{"formula": "C22H28N2O6", "sg": "P-1, #2", "xc": "r²SCAN+rVV10", "VB1–VB2 splitting [eV]": 0.12}
{"formula": "Ca3AtCl5", "sg": "Cmmm, #65", "xc": "r²SCAN+rVV10", "nearest-neighbour Ca–Cl distance [angstrom]": 2.69, "nearest-neighbour Ca–At distance [angstrom]": 3.08}
{"formula": "ScPd8Bi2", "sg": "Immm, #71", "xc": "DFT-r2SCAN", "electric field gradient V_zz at Sc [×10²¹ V/m²]": 0.23, "Sc quadrupolar asymmetry parameter η_Q": 0.79, "Sc NQCC (absolute value) [MHz]": 1.20, "max. NQR freq. (Sc) [MHz]": 0.240, "electric field gradient V_zz at Bi [×10²¹ V/m²]": -19.2, "Bi quadrupolar asymmetry parameter η_Q": 0.56}
{"formula": "PaRuGa2", "sg": "P21/m", "case": "99Ru Mössbauer spectrum", "xc": "DFT-r2SCAN", "Ru Mössbauer isomer shift with respect to ruthenium metal [mm/s]": -0.18, "quadrupole coupling eQV_zz at the Ru site [mm/s]": 1.66, "electric field gradient V_zz at Ru [×10²¹ V/m²]": 21.5, "Ru quadrupolar asymmetry parameter η_Q": 0.22}
{"formula": "WMo5", "sg": "Cmmm, #65", "xc": "DFT-r2SCAN", "number of electrons in occupied 5d states per W atom": 4.8, "occupied W 5d band center relative to the Fermi level [eV]": -3.08, "number of electrons in occupied 4d states per Mo atom": 5.2, "occupied Mo 4d band center relative to the Fermi level [eV]": -2.99}
{"formula": "K2Co(SeO3)2", "sg": "C2/m, #12", "xc": "r²SCAN+U shifted to the HSE06 gap", "direct absorption onset at α = 1 μm⁻¹ [eV]": 5.66, "calculated absorption threshold measured from the band-gap energy [eV]": 0.80, "direct absorption onset at α = 10 μm⁻¹ [eV]": 5.89, "α_direct at λ = 589 nm [per μm]": 0.00, "ideal solar conversion efficiency of a 0.5 micron thick PV cell without phonon-assisted absorption [%]": 0.0}
{"formula": "Y3Ir2PdSn3", "sg": "P-62m, #189", "case": "Mössbauer signal from 193Ir nuclei", "xc": "DFT-r2SCAN", "Ir Mössbauer isomer shift with respect to iridium metal [mm/s]": 0.64}
{"formula": "AsSeCl", "sg": "P3m1, #156", "xc": "r²SCAN with spin–orbit coupling", "hole-band spin splitting [meV]": 120, "conduction-electron spin splitting [meV]": 14, "spin-splitting parameter α of the conduction band [eV Å]": 0.53}
{"formula": "RhIrGe2", "sg": "P2_1/m, #11", "xc": "DFT-r2SCAN", "nearest-neighbour Ir–Ge distance [angstrom]": 2.48, "nearest-neighbour Rh–Ge distance [angstrom]": 2.48}
{"formula": "KNa3Al4Ge4O16", "sg": "P2_1, #4", "xc": "DFT-r2SCAN", "electron m* (∥ b) [mₑ]": 0.45, "m_e* perpendicular to that axis [mₑ]": 0.46}
{"formula": "ScAu2Zn2", "sg": "P2_1/m, #11", "xc": "DFT-r2SCAN", "remark": "elastically unstable", "C44 [GPa]": 36.6, "C55 [GPa]": 34.1, "C66 [GPa]": -0.8, "C15 [GPa]": 2.3, "C25 [GPa]": -2.4, "C35 [GPa]": 1.8}
{"formula": "WNi15Al4", "sg": "P4/mmm, #123", "xc": "DFT-r2SCAN", "ΔH_f [eV/atom]": -0.36}
{"formula": "SrPu3V4O16", "sg": "P-4m2, #115", "xc": "r²SCAN+U", "ΔH_f [eV/atom]": -3.00}
{"formula": "C8H8CuN10O4", "sg": "P21/c", "xc": "DFT-HSE06", "calculated minimum direct band gap [eV]": 3.55}
{"formula": "Sc3Ni2In4", "sg": "P-6", "xc": "DFT-r2SCAN", "atomic volume [A^3/atom]": 19.2}
{"formula": "La2YCo2", "sg": "C2/c, #15", "xc": "DFT-r2SCAN", "DOS at the Fermi level [per eV per atom]": 0.68}